Calculated properties

formula, system, method, remark, result
gaseous SiH2(OMe), name: dihydrido(methoxo)silicon, ωB97X-D3(BJ), -, distance from the Si centre to the nearest ligand H atom 1.487 Å; longest Si–H distance from the central atom to a ligand 1.497 Å; Si–O separation 1.647 Å; angle H-Si-H 111 degrees; smallest angle between Si–H and Si–O bonds at the same Si atom 106 degrees; widest angle at silicon between Si–H and Si–O bonds 110 degrees
gaseous SiH3(Me-amd)⁻, "doublet, anion of: (N,N'-dimethylacetamidinato)silane", ωB97X-D3(BJ), the ion is at best metastable, distance from the Si centre to the nearest ligand H atom 1.520 Å; longest Si–H distance from the central atom to a ligand 1.562 Å; distance from the Si centre to the nearest ligand N atom 1.803 Å; longest Si–N distance from the central atom to a ligand 1.922 Å; narrowest H–Si–H angle 94 degrees; largest ∠H–Si–H 108 degrees
gaseous SiH3(OiPr), -, PBE0-D3(BJ), -, shortest Si–H bond distance between the central atom and a ligand 1.480 Å; upper end of the range of central Si to ligand H distances 1.490 Å; Si-L bond length (L bound through O) 1.640 Å; partial charge on the central Si from IAO population analysis 0.90 e; net Bader charge on the Si center 2.87 e
gaseous SiH3(NH2)⁺, "doublet, cation of: aminosilane", ωB97X-D3(BJ), -, distance from the Si centre to the nearest ligand H atom 1.469 Å; longest Si–H distance from the central atom to a ligand 1.482 Å; Si–N separation 1.845 Å; narrowest H–Si–H angle 115 degrees; largest ∠H–Si–H 118 degrees; smallest angle between Si–H and Si–N bonds at the same Si atom 98 degrees
gaseous SiH3(NSi2H6)⁻, "doublet, anion of: trisilylamine (TSA)", ωB97X-D3(BJ), the ion is at best metastable, distance from the Si centre to the nearest ligand H atom 1.517 Å; longest Si–H distance from the central atom to a ligand 1.588 Å; centre-to-ligand Si–N distance 1.813 Å; smallest H-Si-H angle (at the central atom) 97 degrees; largest H-Si-H angle (at the central atom) 165 degrees; smallest H-Si-N angle (at the central atom) 90 degrees
gaseous SiH3I⁻, "doublet, anion of: iodosilane", ωB97X-D3(BJ), -, distance from the Si centre to the nearest ligand H atom 1.499 Å; longest Si–H distance from the central atom to a ligand 1.532 Å; Si–I separation 2.977 Å; narrowest H–Si–H angle 102 degrees; largest ∠H–Si–H 106 degrees; smallest angle between Si–H and Si–I bonds at the same Si atom 94 degrees
gaseous SiH4⁺, "doublet, rearranged, cation of: silane", ωB97X-D3(BJ), -, shortest Si–H interatomic distance 1.476 Å
gaseous SiH2(NEtMe)⁻, "singlet, anion of: (ethylmethylamido)dihydridosilicon", ωB97X-D3(BJ), -, distance from the Si centre to the nearest ligand H atom 1.543 Å; longest Si–H distance from the central atom to a ligand 1.565 Å; Si–N separation 1.829 Å; angle H-Si-H 93 degrees; smallest angle between Si–H and Si–N bonds at the same Si atom 97 degrees; widest angle at silicon between Si–H and Si–N bonds 99 degrees
gaseous SiH2(thf), name: dihydrido(tetrahydrofuran)silicon, ωB97X-D3(BJ), -, distance from the Si centre to the nearest ligand H atom 1.523 Å; longest Si–H distance from the central atom to a ligand 1.533 Å; Si–O separation 1.956 Å; angle H-Si-H 94 degrees; smallest angle between Si–H and Si–O bonds at the same Si atom 89 degrees; widest angle at silicon between Si–H and Si–O bonds 90 degrees
gaseous SiH2(NH2)⁻, "singlet, anion of: amidodihydridosilicon", ωB97X-D3(BJ), -, distance from the Si centre to the nearest ligand H atom 1.542 Å; longest Si–H distance from the central atom to a ligand 1.557 Å; Si–N separation 1.832 Å; angle H-Si-H 93 degrees; smallest angle between Si–H and Si–N bonds at the same Si atom 98 degrees; widest angle at silicon between Si–H and Si–N bonds 102 degrees